Simulation summary

Ba2B2O5 (space group P-1)
functional: r2SCAN meta-GGA
share of the equilibrium shape on its main form of face: 33 %
flatness of the equilibrium shape: 1.46

cesium scandium zirconium nitride (CsScZr$_{2}$N$_{4}$) (space group No. 166)
functional: r2SCAN meta-GGA
share of the equilibrium shape on its main form of face: 73 %
elongation of the equilibrium shape: 1
sphericity of the equilibrium shape: 0.51
formation energy of a 5 nm particle: -1.524 eV per atom

Cs2CuTaSe4 (space group P1)
functional: r2SCAN+rVV10
share of the equilibrium shape on its main form of face: 27 %

Cs2Ba4Hf3Ta2O16 (space group I4/mmm)
functional: r2SCAN meta-GGA
share of the equilibrium shape on its main form of face: 85 %
flatness of the equilibrium shape: 11.12
elongation of the equilibrium shape: 1

Ca5In2O6 (space group R-3m)
functional: r2SCAN meta-GGA
share of the equilibrium shape on its main form of face: 77 %
flatness of the equilibrium shape: 7.05
elongation of the equilibrium shape: 1
formation energy of a 5 nm particle: -2.597 eV per atom

Nb$_{2}$Zr$_{4}$Sc$_{4}$KC$_{9}$F$_{2}$ (space group No. 160)
functional: r2SCAN+rVV10
share of the equilibrium shape on its main form of face: 68 %
formation energy of a 5 nm particle: -1.132 eV per atom
sphericity of the equilibrium shape: 0.58

magnesium zirconium nitride (MgZr$_{4}$N$_{5}$) (space group No. 87)
functional: r2SCAN meta-GGA
remark: 100% if the elements aren't told apart
share of the equilibrium shape on its main form of face: 67 %

Ti$_{6}$Al$_{4}$Na$_{2}$RbN$_{13}$ (space group No. 156)
functional: r2SCAN+rVV10
share of the equilibrium shape on its main form of face: 61 %
formation energy of a 5 nm particle: -1.402 eV per atom
sphericity of the equilibrium shape: 0.71